DFT results

r²SCAN+rVV10 run on YOF(0001) with a Ca(111) overlayer finished: minimum atom–atom distance between film and substrate = 2.30 Å, interface dipole Δ = 1.19 eV
r²SCAN+rVV10 run on TaMoN(001) with a LaS(100) overlayer finished: work per unit area to separate the interface into two free surfaces = 1.07 J/m^2, minimum atom–atom distance between film and substrate = 2.60 Å, contact potential V_c = -0.72 eV
r2SCAN run on Ga_Si substitutional impurity at the TiSi(101)∥Si(001) interface, 2D concentration of 1.69×10¹⁴ atoms per cm² (remark: a nearly equal site gives another shift; an idealized interface; this method failed its lab check) finished: n-type SBH = 0.41 eV, barrier height for hole injection from the contact = 0.37 eV
r2SCAN run on ScSi on AlN(000-1) finished: interfacial energy σ = 1.92 J/m^2
r2SCAN run on crystalline Ta3NbC4 on amorphous HfO2 with 4.5 O/nm² between them (remark: a learned potential made the glass) finished: work function of the separated electrode = 5.135 eV
r²SCAN with HSE06 band edges run on GdSi on 3C-SiC(001) (remark: this method failed its lab check; 4f levels left out) finished: barrier height Φ_Bn = 0.50 eV, barrier height Φ_Bp = 1.73 eV
r²SCAN+rVV10 with HSE06 band edges run on Co2AlSi2(01-11) deposited on Ba2In2O5(100) (remark: this method failed a lab check: a barrier's change between two metals on one substrate) finished: barrier height Φ_Bn = 0.29 eV, barrier height Φ_Bp = 1.89 eV
r²SCAN with HSE06 band edges run on CoSi/Si(111) Schottky contact, with interfacial Ge (remark: this method failed its lab check) finished: barrier height Φ_Bn = 0.51 eV, barrier height Φ_Bp = 0.61 eV
r²SCAN+rVV10 run on 2D heterostructure MoSSe/ZrSe2 finished: binding energy between the layers = 15.76 meV Å⁻², interface spacing = 3.452 Å, interface dipole Δ = -0.092 eV
r²SCAN+rVV10 run on Au(100) with a monoclinic Al2O3(100) overlayer (remark: an idealized interface; this method failed its lab check) finished: relaxed-ion A/C of the interface = 2.3 m²/F, ΔEOT (relaxed ions) = 0.8 Å
r²SCAN+rVV10 with HSE06 band edges run on Fm-3m Co2MnSi(110) on Fm-3m CrN(100) (remark: this method failed a lab check: a barrier's change between two metals on one substrate) finished: barrier height Φ_Bn = 0.53 eV, barrier height Φ_Bp = 1.09 eV
r2SCAN run on As in place of Si at the interface of C54-TiSi2(111) on Si(001), 1.12×10¹⁴ per cm² (remark: an idealized interface; this method failed its lab check) finished: substitutional impurity energy in the bulk of the silicon, referenced to the principal interfacial site = 0.85 eV, E(Si site, 7th Si atomic layer) − E(main interface site) = 0.76 eV, relative energy (Si site in the 3rd Si atomic layer vs. main interface site) = 0.40 eV, total energy with the impurity replacing Si in the first atomic layer of Si minus that with it at the main interface site = 0.04 eV, substitutional impurity energy on the Si site in the second atomic layer of C54-TiSi2, relative to the main interface site = 0.00 eV, energy difference between X_Si in bulk TiSi2 (C54) and the impurity at the main interface site (bulk minus interface) = 0.35 eV
r²SCAN+rVV10 with HSE06 band edges run on Cu2ZnGeTe4(001) grown on BiOF(001) finished: E_v(film) - E_v(substrate) = 2.92 eV
r²SCAN+rVV10 run on Ti(0001) with an YOF(01-12) overlayer (remark: this method missed its lab check) finished: film electronic permittivity (out-of-plane) = 3.32
r²SCAN with HSE06 band edges run on SrGe/Si(110) Schottky contact finished: barrier height Φ_Bn = 0.54 eV, barrier height Φ_Bp = 0.58 eV
r²SCAN+rVV10 run on InGaSb2(100) [zincblende (110)] with an AgInTe2(110) overlayer finished: reversible work per unit area to separate the interface into two free surfaces = 0.95 J/m^2, d_min across the interface = 2.68 Å, interface dipole Δ = 0.23 eV
r²SCAN+rVV10 run on TiS2 contact to SnSe2 monolayer finished: unrelaxed work of separation W_sep = 0.245 J/m^2, interfacial separation d_int = 3.314 Å, work function Φ of the contact = 6.003 eV, change in E_vac after adding the 2D layer = -0.209 eV
r2SCAN run on Zr/AlGaN2(0001) Schottky contact finished: interfacial energy σ = -2.70 J/m^2
HSE06+SOC run on Ge/In0.75Ga0.25P on In0.75Ga0.25P(110) (remark: this method failed a lab check: barrier for electrons) finished: E_c(second layer) - E_c(first layer) = 0.249 eV
r²SCAN+rVV10 with HSE06 band edges run on Cu2CdGeTe4(001) grown on ZnTe(100) finished: E_v(film) - E_v(substrate) = -0.17 eV, E_c(film) - E_c(substrate) = -1.68 eV
r²SCAN with HSE06 band edges run on Ta/6H-SiC(0001) Schottky contact (remark: this method failed its lab check) finished: barrier height Φ_Bn = 0.52 eV, barrier height Φ_Bp = 2.39 eV [lab value: Ta on SiC (4H): Schottky barrier for electrons 1.1 eV ((0001) face, I-V)]
r²SCAN+rVV10 run on ZrS3 on GaSe finished: binding energy between the layers = 14.22 meV Å⁻², interface spacing = 3.495 Å, interface dipole Δ = -0.003 eV
r²SCAN+rVV10 with HSE06 band edges run on MgGeAs2(001) grown on ZnSnAs2(100) (remark: not checked against measurements) finished: E_v(film) - E_v(substrate) = -0.27 eV, E_c(film) - E_c(substrate) = 0.60 eV
r²SCAN+rVV10 with HSE06 band edges run on AlSb(110) grown on HfGeO4(112) finished: E_v(film) - E_v(substrate) = 3.29 eV, E_c(film) - E_c(substrate) = -1.40 eV